Computed values

amorphous Ga2O3, Ga atom (neighbours O at 1.86, 1.93, 1.93 and 1.99 Å; nearest metal Ga at 2.90 Å; 1.85 Å from the defect) at an O vacancy (charge +1; the missing O was bonded to 3 Ga; nearest metals Ga at 1.8 Å, Ga at 1.8 Å, Ga at 2.8 Å, Ga at 3.1 Å and Ga at 3.6 Å) by HSE06 on r²SCAN geometries (remark: not checked against measurements; a learned potential made the glass; this method's Ga and In couplings were 30 to 70% too small in two measured radicals; the isotropic part lacks core polarization; this form is never the stable one in HSE06) -> isotropic ⁶⁹Ga hyperfine coupling 848 MHz, principal ⁶⁹Ga hyperfine value (smallest in size) 814 MHz, principal ⁶⁹Ga hyperfine value (middle in size) 816 MHz, principal ⁶⁹Ga hyperfine value (largest in size) 914 MHz
a-InGaZnO₄, Ga atom (neighbours O at 1.82, 1.85, 1.86 and 1.93 Å; nearest metal Zn at 2.88 Å; 4.16 Å from the defect) at an O vacancy (charge +1; the missing O was bonded to 2 In and 1 Ga; nearest metals Ga at 1.9 Å, In at 2.1 Å, In at 3.0 Å, Ga at 3.7 Å and Ga at 3.7 Å) by DFT (r2SCAN) (remark: not checked against measurements; a learned potential made the glass; it may ionize in a larger cell; this method's Ga and In couplings were 30 to 70% too small in two measured radicals; the isotropic part lacks core polarization; this form is never the stable one in HSE06) -> isotropic ⁶⁹Ga hyperfine coupling 161 MHz, principal ⁶⁹Ga hyperfine value (smallest in size) 156 MHz, principal ⁶⁹Ga hyperfine value (middle in size) 157 MHz, principal ⁶⁹Ga hyperfine value (largest in size) 170 MHz
gallium zinc oxide (amorphous, 5 Ga per 1 Zn), Ga atom (neighbours O at 1.85, 1.89 and 1.91 Å; nearest metal Ga at 3.04 Å; 1.89 Å from the defect) with the most spin in its sphere at an O vacancy (charge +1; the missing O was bonded to 2 Ga and 1 Zn; nearest metals Ga at 1.9 Å, Ga at 2.0 Å, Zn at 2.5 Å, Ga at 3.0 Å and Ga at 3.2 Å) by DFT (r2SCAN) (remark: not checked against measurements; a learned potential made the glass; this method's Ga and In couplings were 30 to 70% too small in two measured radicals; the isotropic part lacks core polarization; this form is never the stable one in HSE06) -> isotropic ⁶⁹Ga hyperfine coupling 1979 MHz, principal ⁶⁹Ga hyperfine value (smallest in size) 1918 MHz, principal ⁶⁹Ga hyperfine value (middle in size) 1925 MHz, principal ⁶⁹Ga hyperfine value (largest in size) 2092 MHz